Calculated properties

α-cristobalite SiO2(101) with 4.9 single silanols per nm², band of the bend of OH bonded to Hf and Si (the lower in wavenumber of 2 such; one mode per cell) at the reacting site before the step Hf-O-H* + HfCl4 → Hf-O-HfCl3* + HCl (earlier: HfCl4 binds at O-H and loses Cl as HCl, then H2O replaces the grafted group's Cl with OH, releasing HCl (three times)), 1.6 nm² cell by rev-vdW-DF2 (remark: not checked against measurements; less sure, as it couples to atoms that were held) → infrared intensity I_⊥ (per cell, field perpendicular to the surface plane) 22 km/mol
wurtzite aluminium nitride, silicon incorporated on the aluminum sublattice (Si_{Al}), charge +1, no free-carrier scattering, 1e20 defects/cm³ by r2SCAN + T-matrix and Boltzmann transport (remark: this method missed its lab check on dopants that give free carriers; the defect's scattering is probably a little low) → average inverse relaxation time for phonon-defect scattering at 2 THz (force-constant change ΔK only) 0.021 ns⁻¹, average inverse relaxation time for phonon-defect scattering at 3 THz (force-constant change ΔK only) 0.12 ns⁻¹, average inverse relaxation time for phonon-defect scattering at 4 THz (force-constant change ΔK only) 0.46 ns⁻¹, average inverse relaxation time for phonon-defect scattering at 6 THz (force-constant change ΔK only) 3.4 ns⁻¹, average inverse relaxation time for phonon-defect scattering at 8 THz (force-constant change ΔK only) 22 ns⁻¹, average inverse relaxation time for phonon-defect scattering at 12 THz (force-constant change ΔK only) 22 ns⁻¹
isolated neutral Ni–Ag atom pair, lowest electronic state found, head-on collision, by centre-of-mass energy by scalar-relativistic LDA (remark: not checked against measurements) → r_min at 1000 eV 0.609 angstrom, r_min at 3000 eV 0.4382 angstrom
β-Si3N4(0001) with surface densities of 6.0 nm⁻² for NH2 and 6.0 nm⁻² for NH, band of the symmetric N-H stretch of weakly hydrogen-bonded NH2 bonded to Si (2 modes per cell) at the reacting site after the step N-H* + Hf(MeCp)2Me(OMe) → N-Hf(MeCp)2(OMe)* + CH4, 1.5 nm² cell by r2SCAN+rVV10 (remark: not checked against measurements; the product may have lower forms) → infrared intensity I_⊥ (per cell, field perpendicular to the surface plane) 13 km/mol
SrTiO3 crystallized in a perovskite lattice, (001) film at +3% biaxial strain, space group Ima2, pseudocubic axes a ≤ b by GGA-PBEsol (remark: the same calculation in PBEsol on the r2SCAN+rVV10 structure missed its lab check) → high-frequency dielectric constant along a 5.43, high-frequency relative permittivity ε_∞ in the b direction 5.43, optical permittivity ε_∞ along c 5.90
interstitial Cl in loosely packed, low-density amorphous InGaZnO4 (5.24 g/cm³), at a site where it rests at charge -1 as a chloride ion, with Cl bonded to In at 2.43 Å, Fermi level at the conduction band minimum, against ½Cl2 by HSE (remark: a learned potential made the glass; not checked against measurements; one site in one model) → energy of formation for charge state -1 -0.89 eV
hydroxylated monoclinic HfO2(-111) surface (2.3 terminal OH/nm², 2.3 bridging OH/nm²), surface O atom (bonded to Hf, and to Hf of the adsorbate; 0.1 Å above the adsorbate-free surface's top heavy atom) beside the adsorbed product of the step O-H* + O-Hf(OH)3* → (O)2Hf(OH)2* + H2O (earlier: HfCl4 binds at O-H and loses Cl as HCl, then H2O replaces the grafted group's Cl with OH, releasing HCl (three times)), coverage 0.76 per nm² by r2SCAN ΔSCF on r2SCAN+rVV10 geometries (remark: its lab check passed, but had no case like this; the product may have lower forms) → O 1s XPS binding energy referred to the vacuum level of the surface before adsorption and calibrated to a single measured peak 535.04 eV, O 1s binding energy shift relative to the substrate peak -0.17 eV, initial-state contribution to the O 1s core-level shift relative to the substrate peak -0.40 eV, final-state component of the O 1s CLS (referenced to the substrate line) 0.23 eV
O-site vacancy in a freestanding two-dimensional SnO monolayer by r2SCAN+rVV10 (remark: not checked against measurements) → formation energy for charge state q = 0, with O2 gas as the source 4.46 eV, E_form of the neutral defect, Sn-rich 1.83 eV, E_form of the neutral defect, O-rich 4.46 eV
amorphous Ga-Zn oxide (Ga:Zn = 1:1), O atom (bonded to 2 Ga and 2 Zn; 2.68 Å from the defect) at an O vacancy (charge 0; the missing O was bonded to 3 Ga; nearest metals Ga at 1.5 Å, Ga at 1.7 Å, Ga at 2.7 Å, Zn at 3.1 Å and Zn at 3.2 Å) by LAK on r2SCAN geometries (remark: such values missed their lab check; a learned potential made the glass) → electric quadrupole coupling constant C_Q of the O-17 nucleus -1.69 MHz
the gas-phase dissociation InF3(NHMe2) → InF3 + HNMe2 by B2GP-PLYP-D3(BJ)//ωB97X-D3(BJ) (remark: not checked against measurements) → BDE(0 K) 1.73 eV
antipolar Pbca polymorph of Hf0.5Zr0.5O2 co-substituted with yttrium (12.5% of metal sites) and titanium (6.25% of metal sites) and compensated by oxygen vacancies (3.12% of oxygen sites), stress-free, one quasi-random Hf13Zr13Y4Ti2O62 cell by HSE06 on r2SCAN+rVV10 geometries (remark: not checked against measurements) → shift of the highest occupied level from its position in the polar Pca2_1 phase, using anion alignment -0.07 eV, conduction-band-minimum shift from the polar Pca21 phase's value, anion-aligned -0.20 eV
reaction CHC* + O* → C2* + OH* on the Ru(10-15) surface by rev-vdW-DF2 (remark: a lower path, on which other bonds change too, may exist) → C–H distance in the transition state, breaking bond 1.38 angstrom, d(H–O) at the transition state for the incipient bond 1.31 angstrom, TS imaginary mode frequency with a frozen slab (absolute value) 1649 cm^-1, net adsorbate charge at the transition state from Bader analysis -1.45 e, ZPE correction to E_a,fwd -0.12 eV
0°-aligned H-MoTe2 homobilayer with the top layer's anions over the bottom layer's cations (AbA BcB), under a vertical pressure of 2 GPa, sites lettered from the bottom, anions in capitals by optB86b-vdW (remark: not checked against measurements; sensitive to the choice of valence shells) → interlayer gap Δz between the interfacial atomic planes 3.199 angstrom
Sr dopant on the Al sublattice at the (11-20)-plane 180° domain wall in wurtzite AlN, the armchair inversion boundary, charge -1, one defect per 107 Å² of wall, wall moving held flat by r2SCAN+rVV10 (remark: not checked against measurements; uncorrected for its images' field, which can attract the wall) → migration barrier for the domain-wall step through the defect, easier direction 1.933 eV, activation energy for the domain wall to step through the defect (harder direction) 1.933 eV, overall DW propagation barrier across the defect site (easier direction) 2.370 eV, maximum cumulative energy rise as the domain wall passes the defect, harder direction 2.370 eV
BN [F-43m], Zn on B's site, charge -1, no free-carrier scattering, 1e20 defects/cm³, 300 K, relaxation-time approximation by PBEsol (partly with r2SCAN force constants) + T-matrix and Boltzmann transport (remark: the same calculation in r2SCAN missed its lab check on dopants that give free carriers; the defect's scattering is probably a little low) → frequency at which the cumulative κ_L reaches 50% of its total 11 THz, phonon MFP Λ at κ_cum/κ_L = 50% 92 nm
amorphous 3:1:2 indium-gallium-zinc oxide, Zn atom (bonded to 4 O at 1.86 to 2.08 Å), defect-free, quenched sample 6 by HSE06 on r2SCAN geometries (remark: such values missed their lab check; a learned potential made the glass) → ⁶⁷Zn NMR quadrupolar coupling parameter C_Q -34.4 MHz